Calculated properties

## (111) orthorhombic TiRhSi surface [#62]
DFT-r2SCAN results
specific surface energy: 2.3 J m-2